compound  space group  system  theory  remark  solute-vacancy binding energy (positive if they attract) [eV]
IrAl  Pm-3m, no. 221  Sn diffusion by exchange with a vacancy, occupying the Al lattice site, associated with a missing Al atom  optB86b-vdW on r2SCAN geometries  not checked against measurements  0.42
Ta2AlC  P6_3/mmc, no. 194  Au diffusion by exchange with a vacancy, occupying the Al lattice site, associated with a missing Al atom  PBEsol on r2SCAN geometries  not checked against measurements  -0.09
TiB2  P6/mmm, no. 191  Ca diffusion by exchange with a vacancy, occupying the Ti lattice site, associated with a missing Ti atom  r2SCAN meta-GGA  not checked against measurements; may not be converged with the cell's size  -0.30
PtAl2  Fm-3m, no. 225  Os diffusion by exchange with a vacancy, occupying the Al lattice site, associated with a missing Al atom  optB86b-vdW on r2SCAN geometries  not checked against measurements  0.87
ZrSi2  Cmcm  Pt migration by the vacancy mechanism, on Si's site, paired with a vacancy of Si, axes c < a < b  r2SCAN meta-GGA  not checked against measurements  -0.27
TiSi2  Cmcm, no. 63  La diffusion by exchange with a vacancy, substituting for Si, with an Si vacancy partner, cell setting a < c < b  r2SCAN meta-GGA  not checked against measurements  2.62
IrSi  Pnma, no. 62  Ru diffusion by exchange with a vacancy, substitutional on the Ir site, paired with an Ir vacancy, b < a < c setting  optB86b-vdW on r2SCAN geometries  not checked against measurements  0.04
TiN  Fm-3m, no. 225  Sc diffusion by exchange with a vacancy, occupying the Ti lattice site, associated with a missing Ti atom  RPBE on r2SCAN geometries  not checked against measurements  0.02
HfC  Fm-3m, no. 225  Ni diffusion by exchange with a vacancy, occupying the C lattice site, associated with a missing C atom  PBEsol on r2SCAN geometries  not checked against measurements  0.18
Ru2Al3  I4/mmm, no. 139  Rh diffusion by exchange with a vacancy, begun from Rh on an Al site and an Al vacancy, lowest pair configuration with Rh relocated to an Ru site  PBEsol on r2SCAN geometries  not checked against measurements; the host rearranges differently round the pair and the lone vacancy  0.73
HfN  Fm-3m  Ga migration by the vacancy mechanism, on Hf's site, paired with a vacancy of Hf  PBEsol on r2SCAN geometries  not checked against measurements  0.24
Ni2Al3  P-3m1  K migration by the vacancy mechanism, on Ni's site, paired with a vacancy of Ni  optB86b-vdW on r2SCAN geometries  not checked against measurements; the host rearranges differently round the pair and the lone vacancy; in the lowest pair an atom of Al has filled the Ni vacancy and left its own site empty  2.53